Simulation summary

ScAuAl (P-62m) by r2SCAN -> quadrupole coupling size (Al) 3.03 MHz, highest NQR line (Al) 0.875 MHz
intermetallic Zr2Pd2Sn (P4/mbm) by r2SCAN -> quadrupole coupling size (Pd) 92.2 MHz, highest NQR line (Pd) 24.6 MHz, field gradient Vzz (Sn) 8.67 ×10²¹ V/m², field gradient's asymmetry (Sn) 0.00
ZrNiIn (P-62m) by r2SCAN -> quadrupole coupling size (In) 97.2 MHz, highest NQR line (In) 15.3 MHz
ScHfAu2Ga2 (P-6m2) by r2SCAN -> quadrupole coupling size (Hf) 614 MHz, highest NQR line (Hf) 132 MHz, field gradient Vzz (Ga) 7.17 ×10²¹ V/m², field gradient's asymmetry (Ga) 0.00, quadrupole coupling size (Ga) 29.7 MHz, highest NQR line (Ga) 14.8 MHz
KSrScSi2O7 (P21/c) by r2SCAN -> quadrupole coupling size (Sr) 31.5 MHz, highest NQR line (Sr) 4.95 MHz, field gradient Vzz (Sc) -1.38 ×10²¹ V/m², field gradient's asymmetry (Sc) 0.32, quadrupole coupling size (Sc) 7.33 MHz, highest NQR line (Sc) 1.56 MHz
intermetallic ScPdGa3 (Pm-3m) by r2SCAN -> quadrupole coupling size (Pd) 42.2 MHz, highest NQR line (Pd) 12.6 MHz
TiTaSe (P4/nmm) by r²SCAN+rVV10 -> quadrupole coupling size (Ta) 1178 MHz, highest NQR line (Ta) 252 MHz, field gradient Vzz (Se) 5.33 ×10²¹ V/m², field gradient's asymmetry (Se) 0.00
KCdSbCl6 (P312) by r²SCAN+rVV10 -> quadrupole coupling size (Cl) 17.7 MHz, highest NQR line (Cl) 9.76 MHz
ZrCoBN (P4/nmm) by r2SCAN -> quadrupole coupling size (Co) 52.5 MHz, highest NQR line (Co) 11.2 MHz, field gradient Vzz (B) -0.41 ×10²¹ V/m², field gradient's asymmetry (B) 0.00, quadrupole coupling size (B) 0.404 MHz, highest NQR line (B) 0.202 MHz
BaEuHgTe3 (barium europium mercury telluride) (Cmcm) by r²SCAN+rVV10 -> quadrupole coupling size (Eu) 64.7 MHz, highest NQR line (Eu) 18.5 MHz
intermetallic Sc2Ru3Al (Cmmm) by r2SCAN -> quadrupole coupling size (Al) 2.27 MHz, highest NQR line (Al) 0.678 MHz
SrPd2Sn (Pnma) by r2SCAN -> quadrupole coupling size (Pd) 108 MHz, highest NQR line (Pd) 29.2 MHz, field gradient Vzz (Sn) 9.97 ×10²¹ V/m², field gradient's asymmetry (Sn) 0.48
ordered Sr2In0.5Al0.5 (P-1) by r2SCAN -> quadrupole coupling size (Al) 5.14 MHz, highest NQR line (Al) 1.42 MHz
intermetallic CoGa4Al (I4/mcm) by r2SCAN -> quadrupole coupling size (Ga) 21.9 MHz, highest NQR line (Ga) 11.9 MHz, field gradient Vzz (Al) -4.99 ×10²¹ V/m², field gradient's asymmetry (Al) 0.00, quadrupole coupling size (Al) 17.7 MHz, highest NQR line (Al) 5.30 MHz
Rb2SeBr4Cl2 (I4/mmm) by r²SCAN+rVV10 -> quadrupole coupling size (Cl) 42.3 MHz, highest NQR line (Cl) 21.1 MHz
intermetallic Y2FeGa (P4/mmm) by r2SCAN -> quadrupole coupling size (Ga) 19.2 MHz, highest NQR line (Ga) 9.59 MHz
Cs2Mg3NpF12 (cesium magnesium neptunium fluoride) (R-3m) by r²SCAN+U -> quadrupole coupling size (Mg) 11.3 MHz, highest NQR line (Mg) 3.38 MHz
TiCoSi (titanium cobalt silicide) (P-62m) by r2SCAN -> quadrupole coupling size (Co) 1.58 MHz, highest NQR line (Co) 0.338 MHz
intermetallic LaMg3Pd2 (P6/mmm) by r2SCAN -> quadrupole coupling size (Mg) 8.28 MHz, highest NQR line (Mg) 2.44 MHz, field gradient Vzz (Pd) 3.35 ×10²¹ V/m², field gradient's asymmetry (Pd) 0.00, quadrupole coupling size (Pd) 53.5 MHz, highest NQR line (Pd) 16.1 MHz
BaMn(CO3)F2 (P6_3/m) by r²SCAN+U -> quadrupole coupling size (O) 6.91 MHz, highest NQR line (O) 1.91 MHz, field gradient Vzz (F) 3.02 ×10²¹ V/m², field gradient's asymmetry (F) 0.00
CaNiRuP2 (calcium nickel ruthenium phosphide) (I-4m2) by r2SCAN -> quadrupole coupling size (Ni) 5.89 MHz, highest NQR line (Ni) 2.95 MHz, field gradient Vzz (Ru) -2.28 ×10²¹ V/m², field gradient's asymmetry (Ru) 0.00, quadrupole coupling size (Ru) 25.3 MHz, highest NQR line (Ru) 7.59 MHz
CrTi2F9 (C2) by r²SCAN+U -> quadrupole coupling size (Ti) 41.8 MHz, highest NQR line (Ti) 8.89 MHz
intermetallic Ca5Mg2In (Pbam) by r2SCAN -> quadrupole coupling size (In) 127 MHz, highest NQR line (In) 21.1 MHz
LuNiO3 (lutetium nickel oxide) (Imma) by r²SCAN+U -> quadrupole coupling size (Ni) 6.60 MHz, highest NQR line (Ni) 3.36 MHz
CuInPoSe (I2_12_12_1) by r²SCAN+rVV10 -> quadrupole coupling size (In) 73.5 MHz, highest NQR line (In) 12.1 MHz, field gradient Vzz (Po) -61.1 ×10²¹ V/m², field gradient's asymmetry (Po) 0.48, field gradient Vzz (Se) -14.1 ×10²¹ V/m², field gradient's asymmetry (Se) 0.47
DyCrO4 (dysprosium chromium oxide) (I4_122) by r²SCAN+U -> quadrupole coupling size (O) 2.63 MHz, highest NQR line (O) 0.700 MHz
SrMgN (strontium magnesium nitride) (Cmcm) by r²SCAN+rVV10 -> quadrupole coupling size (Mg) 8.74 MHz, highest NQR line (Mg) 2.38 MHz, field gradient Vzz (N) 2.25 ×10²¹ V/m², field gradient's asymmetry (N) 0.49, quadrupole coupling size (N) 1.11 MHz, highest NQR line (N) 0.971 MHz
intermetallic LaPd2Al8 (C2/m) by r2SCAN -> quadrupole coupling size (Pd) 21.9 MHz, highest NQR line (Pd) 5.82 MHz
Mg2CrWO6 (magnesium chromium tungsten oxide) (P2_1/c) by r²SCAN+U -> quadrupole coupling size (Cr) 9.58 MHz, highest NQR line (Cr) 5.10 MHz, field gradient Vzz (W) 18.8 ×10²¹ V/m², field gradient's asymmetry (W) 0.51
Hf2Ti2C3 (hafnium titanium carbide) (C2/m) by r2SCAN -> quadrupole coupling size (Ti) 35.1 MHz, highest NQR line (Ti) 7.41 MHz
CsBaPuCl6 (cesium barium plutonium chloride) (P-31c) by r²SCAN+U -> quadrupole coupling size (Ba) 33.9 MHz, highest NQR line (Ba) 17.0 MHz, field gradient Vzz (Cl) 3.36 ×10²¹ V/m², field gradient's asymmetry (Cl) 0.61, quadrupole coupling size (Cl) 6.65 MHz, highest NQR line (Cl) 3.53 MHz
Zr4CoSi (P4/mcc) by r2SCAN -> quadrupole coupling size (Co) 35.5 MHz, highest NQR line (Co) 7.61 MHz, field gradient Vzz (Si) 4.77 ×10²¹ V/m², field gradient's asymmetry (Si) 0.00